Computed values

| crystal | system | method | mean separation of the defect's carbon atom from 4 neighbouring boron atoms [Å] | mean separation of the defect's oxygen atom from 3 neighbouring boron atoms [Å] |
|---|---|---|---|---|
| c-boron nitride | O_{N}–C_{N} pair, q = 0, point group Cs | PBEsol at r²SCAN's lattice | 1.551 | 1.616 |